trirutile ZnTa₂O₆, -3% uniaxial strain along [001]
functional: hybrid DFT (HSE06)
calculated direct band gap: 4.514 eV
measured: unstrained ZnTa2O6 (Pbcn): band gap = 4.36 eV

SrSnTe2 (Cm)
functional: mBJ
calculated direct band gap: 0.991 eV

monoclinic GeIBr₂ (C2/m, No. 12), at 6 GPa
functional: optB88-vdW
calculated direct band gap: 1.499 eV

trigonal MgCdSnS₃ (P3m1, No. 156), +1% biaxial strain in the (11-20) plane
functional: r2SCAN+D3(BJ)
calculated direct band gap: 1.611 eV